When Al4CN2O (I-42m) is calculated with r²SCAN, the ΔHf is -1.6 eV atom⁻¹.
We ran PBEsol+SOC on AlB2-type manganese diboride (sheared by +2.25% between the [0001] and [11-20] axes) and found that its density of electronic states g(E) within roughly 0.4 eV on either side of the Fermi level is 0.269 states/eV per atom, its highest spin magnetic moment among all atomic sites is 2.377 μB and its maximum absolute site-resolved orbital moment m_orb is 0.003 μB. As measured, unstrained MnB2 (P6/mmm) has an ordered moment of 2.6 μB (for Mn, 77 K).
We ran HSE06 on silver hexafluoroantimonate (AgSbF6) (R-3) and found that its calculated band gap is 4.1 eV.
When Na2AcLuS4 (P2/m) (at the lattice parameters of Na2AcLuSe4) is calculated with r²SCAN (remark: without LO-TO splitting), the ω_max(Γ) is 256 1/cm.
We ran PET-OMat-S (machine-learned potential) on Sc3Pd2Zn (P4/mmm) and found that its G_Hill is 38.59 GPa, its aggregate Young's modulus Y (VRH) is 102.0 GPa, its C11 is 133.8 GPa, its C12 is 79.47 GPa, its C13 is 75.08 GPa and its C33 is 128.8 GPa.
When rhombohedral potassium niobate (+1.5% uniaxial strain parallel to [11-20]) is calculated with HSE06, the calculated band gap is 3.5 eV.
When Ca2Ag3In (Cm) is calculated with HSE12s, the calculated band gap is 0.0 eV.
We ran PET-OMAD-S+D3(BJ) (machine-learned potential) on Cd5Se3Te2 (Imm2) (biaxially strained by -1.6% in the (010) plane) and found that its average volume per atom is 29 A^3/atom.